Computed values

compound, theory, remark, result
cyclic surface species [C(CH(CH2)2)CCHC(CH3)(O)CCH] on Ru(10-15), rev-vdW-DF2, -, adsorbate net charge from Bader charge analysis -1.73 e; ΔΦ upon adsorption (1 adsorbate per 1.69 nm²) -0.49 eV; upper end of the adsorbate's harmonic vibrational spectrum 3014 cm-1
MoF2 on Mo(321), rev-vdW-DF2, "some starts fell apart, so it may be short-lived", adsorbate net charge from Bader charge analysis -0.78 e; ΔΦ upon adsorption (1 adsorbate per 1.11 nm²) 0.12 eV; upper end of the adsorbate's harmonic vibrational spectrum 467 cm-1